Task: estimate the hybrid DFT (HSE06) result for As substituting for P in Pd2SnP (Pnma) (1 in 8) (remark: doubtful: it includes the strain energy of another functional's geometry).
Answer: substitutional energy -0.03 eV

Task: estimate the optB88-vdW result for magnesium on the bismuth site in HfZrBi (Pnma, orthorhombic) (1-in-8 replacement) (remark: doubtful: it includes the strain energy of another functional's geometry).
Answer: substitutional energy 1.48 eV

Task: estimate the HSE06+D3(BJ) result for Sb substituting for W in Ta2WMoS8 (P-6m2) (1 in 4) (remark: doubtful: it includes the strain energy of another functional's geometry).
Answer: substitutional energy 5.26 eV

Task: estimate the BLYP result for copper on the tungsten site (4-fold site) in La2W3O12 (C2/c, monoclinic) (1-in-6 replacement) (remark: doubtful: it includes the strain energy of another functional's geometry).
Answer: substitutional energy 12.29 eV

Q: What does DFT (r2SCAN) give for Nb substituting for Zr (site 1 of 2) in ZrCo3B2 (R-3m) (1 in 6)?
A: The substitutional energy is 0.59 eV.

Q: What does r2SCAN+rVV10 give for calcium on the potassium site (site 3 of 3) in K3NaZn2Sn2 (Pm, monoclinic) (1-in-12 replacement) (remark: doubtful)?
A: The substitutional energy is -0.20 eV.

Q: What does DFT (r2SCAN) give for hafnium on the scandium site in NiAs-type ScTe (P63/mmc, hexagonal) (1-in-24 replacement)?
A: The substitutional energy is 1.79 eV.

Q: What does r2SCAN+SOC give for silver on the magnesium site in Mg2ScPd2 (P-3m1, trigonal) (1-in-12 replacement) (remark: doubtful: it includes the strain energy of another functional's geometry)?
A: The substitutional energy is 0.50 eV.

Q: What does rVV10 give for antimony on the platinum site (next to 3 Pt and 3 Te) in Pt2Te3 (R-3m, rhombohedral) (1-in-16 replacement)?
A: The substitutional energy is 1.19 eV.

Task: estimate the SevenNet-l3i5 (machine-learned potential) result for arsenic on the germanium site (next to 3 In) in Ba3In2Ge4 (C2/m, monoclinic) (1-in-12 replacement).
Answer: substitutional energy -0.70 eV

Task: estimate the DFT (r2SCAN) result for arsenic on the germanium site (site 1 of 4) in LaYNi2Ge4 (C2, monoclinic) (1-in-16 replacement).
Answer: substitutional energy -0.26 eV

Q: What does hybrid DFT (HSE06) give for calcium on the lanthanum site in MgLa2Si2 (P4/mbm, tetragonal) (1-in-12 replacement)?
A: The substitutional energy is 0.95 eV.

Q: What does DFT (PBEsol) give for indium on the polonium site in PoSe3 (Im-3m, cubic) (1-in-16 replacement) (remark: doubtful: the k-mesh, or the interpolation on it, may be too coarse)?
A: The substitutional energy is -1.18 eV.

Q: What does DFT (PBEsol) give for iodine on the chlorine site (2-fold site) in K2NaIrCl6 (I4/m, tetragonal) (1-in-18 replacement)?
A: The substitutional energy is 0.81 eV.

Q: What does DFT (PBEsol) give for In substituting for Zn (4-fold site) in Ba2MgZn3Si4 (P-4m2) (1 in 12)?
A: The substitutional energy is -0.15 eV.

Q: What does vdW-DF2 give for Au substituting for Zn in Rh2NiZn4 (I4/mmm) (1 in 16) (remark: doubtful: it includes the strain energy of another functional's geometry)?
A: The substitutional energy is 0.92 eV.

Task: estimate the rMS-RPBEl result for Re substituting for Cu in LaCuO3 (R-3c) (1 in 8) (remark: doubtful: it includes the strain energy of another functional's geometry).
Answer: substitutional energy -4.41 eV

Q: What does OFR2 give for nickel on the titanium site (12-fold site) in Ti5Se4 (I4/m, tetragonal) (1-in-15 replacement) (remark: doubtful: it includes the strain energy of another functional's geometry)?
A: The substitutional energy is 0.82 eV.

Q: What does DFT (PBEsol) give for Si substituting for Ga (9-fold site) in Nb5Ga4 (P63/mcm) (1 in 16)?
A: The substitutional energy is -0.75 eV.

Task: estimate the DFT (PBEsol) result for copper on the nickel site in Fe7Ni (P4/mmm, tetragonal) (1-in-4 replacement) (remark: doubtful).
Answer: substitutional energy 0.43 eV

Task: estimate the DFT (r2SCAN) result for Si substituting for As in InGa5P4As2 (C222) (1 in 4).
Answer: substitutional energy 1.69 eV

Task: estimate the rMS-RPBEl result for mercury on the cadmium site in Rb2CaCdF6 (Fm-3m, cubic) (1-in-4 replacement) (remark: doubtful: it includes the strain energy of another functional's geometry).
Answer: substitutional energy 2.49 eV

Task: estimate the optB86b-vdW result for Te substituting for Sb (site 5 of 7) in In2Ga5Sb7 (P1) (1 in 14) (remark: doubtful: it includes the strain energy of another functional's geometry).
Answer: substitutional energy 0.05 eV

Task: estimate the DFT (LDA) result for phosphorus on the tellurium site (site 2 of 3) in ordered HfS0.5Te1.5 (Pm, monoclinic) (1-in-12 replacement) (remark: doubtful: it includes the strain energy of another functional's geometry).
Answer: substitutional energy 0.65 eV

Q: What does DFT (PBEsol) give for boron on the carbon site in V3GaC (Cmcm, orthorhombic) (1-in-6 replacement)?
A: The substitutional energy is 0.93 eV.

Q: What does DFT (PBEsol) give for titanium on the lanthanum site in anti-ThCr2Si2-type La2BiO2 (1-in-10 replacement)?
A: The substitutional energy is 2.27 eV.

Task: estimate the r2SCAN+rVV10 result for cobalt on the copper site in Pt3Cu2Al10 (I4/mmm, tetragonal) (1-in-4 replacement).
Answer: substitutional energy 0.00 eV

Q: What does SevenNet-l3i5 (machine-learned potential) give for palladium on the silicon site in Si2CN4 (Pc, monoclinic) (1-in-8 replacement)?
A: The substitutional energy is 6.95 eV.

Task: estimate the PET-OMat-S (machine-learned potential) result for sulfur on the selenium site in Zr2Se (P63/mmc, hexagonal) (1-in-8 replacement).
Answer: substitutional energy -0.48 eV

Task: estimate the TM result for bismuth on the selenium site in IrPS3Se (P-1, triclinic) (1-in-6 replacement) (remark: doubtful: it includes the strain energy of another functional's geometry).
Answer: substitutional energy 1.48 eV

Task: estimate the MS-PBEl result for silicon on the gallium site (site 1 of 3) in In3Ga3P5As (Pm, monoclinic) (1-in-6 replacement) (remark: doubtful: it includes the strain energy of another functional's geometry).
Answer: substitutional energy 1.41 eV

Q: What does SevenNet-0+D3(BJ) (machine-learned potential) give for germanium on the lead site (8-fold site) in PbZrO3 (Pbam, orthorhombic) (1-in-8 replacement)?
A: The substitutional energy is 0.20 eV.